Calculations on heavily doped InGaZnO4 (R3m) in which 1.4×10²¹ niobium atoms per cm³ replace 11.1% of the indium atoms (Ga/Zn layer-ordered crystal, periodic neutral dopants on C_s sites, pristine r2SCAN cell, no SOC) with LAK on r2SCAN geometries (remark: not checked against measurements; another form is close in energy, and other methods may prefer it) yield a mean energy of the lowest minority-spin Nb d level in the conduction band (above the valence band edge) of 3.82 eV, a bottom of the lowest minority-spin Nb d level in the conduction band (above the valence band edge) of 3.72 eV, a top of the lowest minority-spin Nb d level in the conduction band (above the valence band edge) of 3.94 eV, a filling of the lowest minority-spin Nb d level in the conduction band of 0.0 % and a share on Nb of the lowest minority-spin Nb d level in the conduction band of 71 %.